tetragonal CrSi2 (chromium disilicide) (I4/mmm), (110)-oriented surface, 10.8 Å thick film; PBE (remark: doubtful); work function Φ 4.22 eV; vs measured: CrSi2 (P6222): work function = 3.9 eV (approximate mid-value of reported values)
orthorhombic Ta2AsP(010) surface (Imm2), 6.8 Å thick film; PBE; work function Φ 4.75 eV
tetragonal TaMoN(100) surface (P4/nmm), 4.6 Å thick film; r²SCAN; work function Φ 4.11 eV
orthorhombic ZnAuGe2(100) surface (Pmn21), 8.0 Å thick film; revPBE; work function Φ 4.45 eV
rhombohedral Si2CGe(11-20) surface (R3m), 5.2 Å thick film; LDA; work function Φ 4.94 eV
Sb4S3Te3 (C2/m), (010) surface, 6.1 Å film; LDA (remark: doubtful); work function Φ 4.82 eV
Sc2CN (P4/mmm), (110) surface, 4.6 Å film; r²SCAN; work function Φ 4.18 eV
monoclinic Ge4Si3C(010) surface (Cm), 5.6 Å thick film; SCAN (remark: doubtful: the cells may differ in a second way, such as a distortion that only some of them made, so their differences needn't come from the stated change); work function Φ 4.82 eV